- amorphous SiO₂ with 4.1×10¹⁴ OH/cm², reaction CCTBA → Co2(CO)5(C6H10)* + CO (CCTBA = dicobalt hexacarbonyl tert-butylacetylene), 1.45 nm² supercell, gas pressure 10 Pa: transition-state theory on HSE06-D3(BJ)//r²SCAN+rVV10 (remark: r2SCAN+rVV10 missed its lab check on sticking probabilities; a lower path may exist; its electronic state is in doubt; one patch of a glass that a learned potential made; the saddle may be that of another motion; the slab has a lower form) Arrhenius activation energy for reaction from the adsorbed state (250 °C) 1.57 eV, log10[k(250 °C)/s⁻¹] for the adsorbed precursor state reacting 0.0, log10(k_−1/s⁻¹) for the reverse step at 250 °C 10.6, log10 of the reaction probability per impingement at T = 250 °C -9.4
- β-Si₃N₄(0001) with surface group densities of 6.0 nm⁻² (OH) and 6.0 nm⁻² (NH), reaction O-H* + Mo(cht)(CO)3 → O-Mo(CO)3(cht·H)* (Mo(cht)(CO)3 = tricarbonyl(cycloheptatriene)molybdenum), 1.50 nm² supercell, gas pressure 10 Pa: transition-state theory on rev-vdW-DF2//r²SCAN+rVV10 (remark: this method missed its lab check on sticking probabilities; the slab has a lower form; with estimated vibrations) Arrhenius activation energy for reaction from the adsorbed state (250 °C) 1.17 eV, log10[k(250 °C)/s⁻¹] for the adsorbed precursor state reacting 0.4, log10(k_−1/s⁻¹) for the reverse step at 250 °C 3.7, log10 of the site-normalised forward rate (s⁻¹) at 250 °C, reverse step neglected -8.4